{"formula": "dissociation of adsorbed CF3C(O)CC(CF3)O into adsorbed CF2C(O)CC(CF3)O and F on Rh(211)", "xc": "RPBE//rev-vdW-DF2", "activation energy from the adsorbed reactant [eV]": 0.85}
{"formula": "the reaction Cu(P(CH3)3)* → Cu* + P(CH3)3* on Al-terminated θ-CuAl2(001)", "xc": "r²SCAN+rVV10//rev-vdW-DF2", "remark": "the same calculation in rev-vdW-DF2 missed its lab check", "activation energy from the adsorbed reactant [eV]": 0.94}
{"formula": "dissociation of adsorbed CH3CNHCH3 into adsorbed CH3CNHCH2 and H on Ir(111)", "xc": "RPBE//rev-vdW-DF2", "activation energy from the adsorbed reactant [eV]": 0.89}
{"formula": "surface decomposition of SiF2* to SiF* + F* on the Si termination of tetragonal-phase WSi2(112)", "xc": "RPBE//rev-vdW-DF2", "remark": "the surface itself rearranges", "activation energy from the adsorbed reactant [eV]": 0.81, "saddle-point energy with respect to the gaseous reactant [eV]": -0.59}
{"formula": "H atom transfer from adsorbed CHNH2 to the Si-terminated CoSi2(111) surface, leaving CNH2*", "xc": "r²SCAN+rVV10//rev-vdW-DF2", "remark": "the same calculation in rev-vdW-DF2 missed its lab check", "activation energy from the adsorbed reactant [eV]": 0.85}
{"formula": "dissociation of adsorbed CH3C(CH2)C(C)CH2 into adsorbed CH2C(C)C(CH2)CH2 and H on Ru(10-15)", "xc": "r²SCAN+rVV10//rev-vdW-DF2", "remark": "the same calculation in rev-vdW-DF2 missed its lab check", "activation energy from the adsorbed reactant [eV]": 0.72}
{"formula": "dissociation of adsorbed Cp into adsorbed cyclo[CCHCHCHCH] and an adsorbed H atom on the Al-terminated Al3Ta(110) surface", "xc": "rev-vdW-DF2", "remark": "this method missed its lab check", "activation energy from the adsorbed reactant [eV]": 1.55}
{"formula": "surface decomposition of CHCHCHCH* to CHCHCHC* + H* on the Si termination of tetragonal-phase MoSi2(112)", "xc": "optB88-vdW//rev-vdW-DF2", "remark": "the same calculation in rev-vdW-DF2 missed its lab check", "activation energy from the adsorbed reactant [eV]": 0.86}
{"formula": "the reaction CHCHCHCHCCH* → CHCHCH* + CHCCH* on Si-terminated PtSi(011) (axes b < a < c)", "xc": "r²SCAN+rVV10//rev-vdW-DF2", "remark": "the same calculation in rev-vdW-DF2 missed its lab check", "activation energy from the adsorbed reactant [eV]": 1.52}
{"formula": "formation of Ta(CH3OH)(CH3O)2N* from Ta(CH3O)3(NH)* on the N-terminated (10-11) facet of ε-phase TaN", "xc": "optB88-vdW//rev-vdW-DF2", "remark": "the same calculation in rev-vdW-DF2 missed its lab check", "activation energy from the adsorbed reactant [eV]": 1.28}
{"formula": "CH2NH2(ads) → CH2NH(ads) + H(ads) on NiAl(110) with mixed Al/Ni termination", "xc": "r²SCAN+rVV10//rev-vdW-DF2", "remark": "the same calculation in rev-vdW-DF2 missed its lab check", "activation energy from the adsorbed reactant [eV]": 1.06}
{"formula": "the reaction CH2CH* → C2H2* + H* on N/Ti-terminated TiN(100)", "xc": "RPBE//rev-vdW-DF2", "activation energy from the adsorbed reactant [eV]": 1.85}
{"formula": "CuF* → Cu* + F* on Cu(111)", "xc": "rev-vdW-DF2", "remark": "this method missed its lab check", "activation energy from the adsorbed reactant [eV]": 0.18, "saddle-point energy with respect to the gaseous reactant [eV]": -2.23}
{"formula": "dissociation of adsorbed MoO2NCl into adsorbed MoO2Cl and N on Mo/N-terminated β-Mo2N(001)", "xc": "r²SCAN+rVV10//rev-vdW-DF2", "remark": "the same calculation in rev-vdW-DF2 missed its lab check", "activation energy from the adsorbed reactant [eV]": 0.93}
{"formula": "the reaction AlH(CH3)F* → AlH(CH3)* + F* on Al/Rh-terminated RhAl(110)", "xc": "optB88-vdW//rev-vdW-DF2", "remark": "the same calculation in rev-vdW-DF2 missed its lab check; the saddle has no imaginary mode on a rigid slab", "activation energy from the adsorbed reactant [eV]": 1.01, "saddle-point energy with respect to the gaseous reactant [eV]": -1.65}
{"formula": "dissociation of adsorbed AlHBr into adsorbed AlBr and H on Mo(110)", "xc": "r²SCAN+rVV10//rev-vdW-DF2", "remark": "the same calculation in rev-vdW-DF2 missed its lab check; a bond is so stretched that an adsorbate may be little more than its pieces", "activation energy from the adsorbed reactant [eV]": 0.17}